- Mg4ZnSe5 [No. 160]: DFT-PBEsol a 4.150 Å, lattice constant c 51.03 Å, mass per unit volume 3.649 g/cm³, mean NN distance 2.528 Å
- Ba2SrP2O8 [No. 166]: DFT-HSE06 calculated Eg 7.20 eV
- PbZnTe2 [No. 160], under biaxial strain of -1% in the (0001) plane: HSE06+D3 strain perpendicular to the (0001) plane 0.951 %
- CaSn2S3 [No. 164]: HISS electron effective mass 0.25 m_0
- CaVSe3 [No. 62]: HSEsol electronic DOS in a window of about ±0.4 eV centered on the Fermi energy 0.191 states/eV per atom, spin polarisation in the vicinity of the Fermi level 53.16 %, largest single-site spin moment (m_max) 1.751 μB
- MnGe [No. 191], non-spin-polarized: WC (remark: doubtful: it includes the strain energy of another functional's geometry) E − EFM (FM-initialized reference) 161.9 meV per Mn atom
- MnFeIn [No. 62]: DFT-PBEsol mass per unit volume 8.458 g/cm³, mean NN distance 2.574 Å, a 5.287 Å, b 4.191 Å, lattice constant c 7.997 Å, ⟨d⟩ from the In site to its 12 NNs 2.811 Å
- TaW3Te8 [No. 187]: N12 (remark: doubtful: it includes the strain energy of another functional's geometry) formation energy -0.22 eV per atom
- C4H8N2O2Se [No. 2]: r2SCAN+D3(BJ) V/N 9.6 A^3/atom
- TlGaF6 [No. 148], (0001) plane strained biaxially by +3%, remaining dimensions unchanged: DFT-HSE06 (remark: doubtful) hole effective mass (harmonic mean over directions) 1.769 m_0
- Ge2Sn4Se5Te [No. 156], sheared by +3% between the [1-100] and [11-20] axes: DFT-r2SCAN mean NN distance 2.797 Å, minimum first-shell coordination distance d_min of Te 2.822 Å, distance from Te to its farthest first-shell neighbor 3.402 Å
- MnCo4Ge6 [No. 121]: DFT-HSE06 V/N 14.3 A^3/atom
- NbS2, free-standing 2D crystal: MS2 electronic DOS in a window of about ±0.2 eV centered on the Fermi energy 0.631 states/eV per atom
- MoAl5 [No. 155]: TM electronic DOS in a window of about ±0.2 eV centered on the Fermi energy 0.269 states/eV per atom
- TiNb2Ru4Al [No. 166]: MS-PBEl calculated Eg 0.00 eV
- Ir6LiAl5 [Cmmm], +1.5% uniaxial strain along [001]: DFT-r2SCAN a 4.188 Å, b 12.56 Å, lattice constant c 6.057 Å, mass per unit volume 13.51 g/cm³, mean NN distance 2.565 Å, minimum first-shell coordination distance d_min of Li 2.590 Å
- Au3Pd7 [No. 12]: PET-OMAD-S (machine-learned potential) G_VRH 42.20 GPa, VRH Young's modulus 117.3 GPa, Poisson's ratio (Hill) 0.389, polycrystalline P-wave velocity 4.001 km s⁻¹, polycrystalline transverse sound velocity 1.703 km s⁻¹, elastic-constant Debye temperature TD 231.1 K
- Ga2TeSe [P-6m2]: r2SCAN+D3(BJ) V/N 27.3 A^3/atom
- Ba3SrGe2O8 [Amm2], +4.5% shear strain between [100] and [010]: PBEsol+D3(BJ) calculated Eg 2.56 eV
- TiNi3Ge2 [No. 194]: SevenNet-0 (machine-learned potential) (remark: without LO-TO splitting) ω_max(Γ) 235 cm⁻¹
- Mn4Fe3Pt [No. 69], keeping the Mn4Fe3Ni lattice: DFT-PBEsol electronic DOS in a window of about ±0.2 eV centered on the Fermi energy 1.350 states/eV per atom, spin polarisation in the vicinity of the Fermi level 37.42 %, largest single-site spin moment (m_max) 2.190 μB
- TaNbIr6 [P-6m2], +3% biaxial strain in the (0001) plane: TPSS electronic DOS in a window of about ±0.2 eV centered on the Fermi energy 0.412 states/eV per atom
- HfNb2WC3 [No. 160], at p = 6 GPa: DFT-r2SCAN relative change in volume ΔV/V0 -2.087 %
- Nb4InGaC2 [No. 187], under biaxial strain of -2.4% in the (0001) plane: DFT-r2SCAN electronic DOS in a window of about ±0.2 eV centered on the Fermi energy 0.412 states/eV per atom, strain energy 16.60 meV/atom, ⟨σ∥⟩ (tension positive) -7.490 GPa
- Sr2Mo2CP2 [C2/m], +2% biaxial strain in the (100) plane, other dimensions held: DFT-r2SCAN electronic DOS in a window of about ±0.2 eV centered on the Fermi energy 0.676 states/eV per atom, strain energy 7.777 meV/atom, ⟨σ∥⟩ (tension positive) 2.988 GPa
- Ca2Pd2InSn3 [Cm]: DFT-PBEsol V/N 22.4 A^3/atom
- Ag2InGaTe4 [I-42m]: PET-OMAD-S (machine-learned potential) (remark: without LO-TO splitting) ω_max(Γ) 204 cm⁻¹
- VMnIrNi [No. 47]: DFT-PBEsol (remark: doubtful) elastic-constant Debye temperature TD 500.1 K
- Nb4Pd3PtSi8 [No. 121]: PET-OMat-S (machine-learned potential) single-crystal elastic constant C44 79.91 GPa, Poisson's ratio (Hill) 0.314, polycrystalline P-wave velocity 5.726 km s⁻¹, polycrystalline transverse sound velocity 2.982 km s⁻¹, elastic-constant Debye temperature TD 399.1 K
- SmCo3B2 [No. 191]: DFT-PBEsol formation energy -0.43 eV per atom
- Mo3S4Se2 [No. 8], at p = 6 GPa: GFN1-xTB (tight binding) (remark: doubtful) electron effective mass 0.94 m_0
- PdTeO3 [P21/m], +1% biaxial strain in the (001) plane: r2SCAN+rVV10 calculated direct band gap 1.137 eV